{"compound": "CHC* on O-precovered Ir(111), 7.8 O nm⁻²", "system": "simulation cell of 1.03 nm² in the surface plane", "method": "rev-vdW-DF2", "shortest interfacial C–Ir bond, adsorbate C to surface Ir [angstrom]": 1.90, "C–C bond distance in the adsorbate [angstrom]": 1.34, "C-H bond length of the adsorbed species [angstrom]": 1.09}